* Sc2N, (001) film, about 7 Å thick, with Ti for the outermost Sc: DFT (PBEsol) work function 3.17 eV
* CoGaGe, (110) film, thickness: approx. 10 Å, indexing: ordered cell, substitution: Mn for outermost Co: r2SCAN meta-GGA work function 4.12 eV